First-principles data

With DD-RSH-CAM, we obtain for Y<sub>i</sub> in CaFe2O4-type SrY<sub>2</sub>O<sub>4</sub> a (3+/2+) charge transition level above the VBM of 5.62 eV, a (3+/2+) charge transition level below the CBM of 1.20 eV, a (2+/1+) charge transition level above the VBM of 5.63 eV, a (2+/1+) charge transition level below the CBM of 1.19 eV, a (1+/0) charge transition level above the VBM of 5.64 eV and a (1+/0) charge transition level below the CBM of 1.17 eV.
Calculations on Ge as a dilute alloying solute in ω-WB<sub>2</sub> with DFT-r2SCAN (remark: it replaces B; with a chemical potential of -0.25 eV for the replaced atom) yield a ΔH<sub>sol</sub> (elemental solute reference) of 2.83 eV.
With r2SCAN+rVV10 with HSE06 band edges, we obtain for N on S's site in RbYS2 (R-3m) a no. of unpaired e⁻ (charge +2) of 1, a no. of unpaired e⁻ (charge +1) of 0.00, a no. of unpaired e⁻ (charge 0) of 1 and a no. of unpaired e⁻ (charge -1) of 0.00.
Calculations on Ba<sub>i</sub> in Ba<sub>2</sub>MgAs<sub>2</sub> (Cmc2<sub>1</sub>) with r2SCAN+rVV10 with HSE06 band edges (remark: further charges may be stable) yield a no. of unpaired e⁻ (charge +2) of 0.00 and a no. of unpaired e⁻ (charge +1) of 1.
Calculations on CuAu-ordered Ga<sub>2</sub>AsP with r2SCAN with HSE06 band edges yield a Fermi-level limit for hole doping measured upward from the top of the valence band of -0.76 eV and an n-type doping limit below the CBM of -0.10 eV.
With r2SCAN with HSE06 band edges, we obtain for N<sub>O</sub> in Ba<sub>2</sub>CaC<sub>6</sub>O<sub>6</sub>N<sub>6</sub> (R-3) (in equilibrium with the phases into which the crystal would decompose) a formation energy ΔE<sub>f</sub> with the Fermi level at the center of the bandgap of 1.53 eV.
With r2SCAN+rVV10, we obtain for C<sub>5</sub>H<sub>4</sub>CuN<sub>2</sub>O<sub>4</sub> (P2<sub>1</sub>/c) an exfoliation energy of 49.2 meV Å⁻², an E<sub>exfol</sub>/atom of 59 meV per atom, a monolayer ionization potential of 4.21 eV and a monolayer electron affinity χ of 3.21 eV.
Calculations on Ru<sub>Sr</sub> in cubic SrTiO<sub>3</sub> (Pm-3m) with r2SCAN with HSE06 band edges (remark: further charges may be stable; The perfect crystal gains by a distortion that a defect or a carrier set off in the larger supercell, so it is probably unstable at 0 K, and these numbers are for the undistorted form) yield a (1+/0) charge transition level above the VBM of 2.22 eV, a (1+/0) charge transition level below the CBM of 1.12 eV, a (0/2-) charge transition level above the VBM of 3.21 eV and a (0/2-) charge transition level below the CBM of 0.12 eV.
With DFT-r2SCAN, we obtain for the (001) surface of YPdZn (Pnma) (ending in Y over Pd) a directionally averaged tensile surface stress of 0.8 N/m.
Calculations on SrCaO<sub>2</sub> (I4<sub>1</sub>/amd) with r2SCAN with HSE06 band edges (remark: only lower bounds) yield a Fermi-level limit for hole doping measured upward from the top of the valence band of 0.19 eV and an n-type doping limit below the CBM of -0.02 eV.
Calculations on C<sub>Sn</sub> in MgAgAs-type HfNiSn (in the growth that favours it most) with r2SCAN with HSE06 band edges yield an E<sub>form</sub> at the VBM (q = +2) of 5.65 eV, an E<sub>form</sub> at the VBM (q = +1) of 5.35 eV and an E<sub>form</sub> at the VBM (q = 0) of 5.16 eV.
Calculations on Li<sub>Zn</sub> in Cd<sub>2</sub>ZnS<sub>3</sub> (Imm2) (in the growth that favours it most) with r2SCAN with HSE06 band edges yield a formation energy ΔE<sub>f</sub> with the Fermi level at the center of the bandgap of 0.28 eV.
Calculations on the (010) surface of Dy3GaS6 (Cmc21) (ending in 2 S over S) with DFT-r2SCAN yield a Δz of surface S (positive away from the slab center) of 0.22 Å.
With r2SCAN+rVV10, we obtain for a self-trapped hole (STH) in C<sub>14</sub>H<sub>6</sub>K<sub>2</sub>O<sub>18</sub>Tb<sub>2</sub> (P-1) a trapping energy E<sub>trap</sub> of 0.53 eV, an energy level above the valence band maximum of 1.35 eV and a strain energy of the distorted lattice of 0.82 eV.
With DFT-HSE06, we obtain for the (103) face of BiSbS<sub>3</sub> (Pnma) (terminated by S (out of BiSbS) over Sb, BiS, S and S, from the bulk band edges) an electron affinity χ of 3.94 eV.
Calculations on N<sub>i</sub> in 2H-AlN with DFT-HSE06 yield a (1-/3-) charge transition level above the VBM of 5.04 eV and a (1-/3-) charge transition level below the CBM of 0.56 eV.
Calculations on the (21-34) face of Y<sub>3</sub>InO<sub>6</sub> (R-3) (terminated by Y<sub>2</sub>O<sub>2</sub> over O) with DFT-r2SCAN yield a calculated forbidden gap width at the crystal surface of 2.74 eV.
Calculations on Mg<sub>i</sub> in Mg<sub>2</sub>Ti<sub>3</sub>O<sub>8</sub> (P6<sub>3</sub>mc) with r2SCAN with HSE06 band edges (remark: further charges may be stable) yield a no. of unpaired e⁻ (charge +2) of 0.00 and a no. of unpaired e⁻ (charge +1) of 1.
With r2SCAN+U, we obtain for the (10-1) face of monoclinic Sr<sub>2</sub>MnMoO<sub>6</sub> (terminated by O over O and O) a calculated forbidden gap width at the crystal surface of 1.01 eV.
Calculations on Sn<sub>Bi</sub> in Bi<sub>2</sub>WO<sub>4</sub>(TeO<sub>3</sub>)<sub>2</sub> (C2/c) with DFT-HSE06 yield a (1+/1-) charge transition level above the VBM of 2.05 eV and a (1+/1-) charge transition level below the CBM of 1.86 eV.
With DFT-HSE06, we obtain for the La<sub>Zr</sub>-W<sub>Hf</sub> associate in HfZrO<sub>4</sub> (Pc) (an ordered alloy) a net spin moment at charge +2 of 1 μ_B, a net spin moment at charge +1 of 0 μ_B, a net spin moment at charge 0 of 1 μ_B, a net spin moment at charge -1 of 2 μ_B, a net spin moment at charge -2 of 3 μ_B and a net spin moment at charge -3 of 2 μ_B.
Calculations on Vac<sub>In</sub> in InVO<sub>4</sub>-V with r2SCAN with HSE06 band edges yield a (3+/2+) charge transition level above the VBM of 0.25 eV, a (3+/2+) charge transition level below the CBM of 2.78 eV, a (2+/1+) charge transition level above the VBM of 1.24 eV, a (2+/1+) charge transition level below the CBM of 1.80 eV, a (1+/3-) charge transition level above the VBM of 1.45 eV and a (1+/3-) charge transition level below the CBM of 1.58 eV.
With DFT-r2SCAN, we obtain for the C<sub>O</sub>-Y<sub>Zr</sub> associate in monoclinic ZrO<sub>2</sub> (remark: C_O–Y_Zr(+5) may not be converged) a (5+/3+) charge transition level above the VBM of 1.73 eV.
Calculations on the (111) face of Cr<sub>3</sub>Rh (Pm-3n) (terminated by a half layer of Cr over Rh) with DFT-r2SCAN yield a specific surface energy of 2.18 J/m2.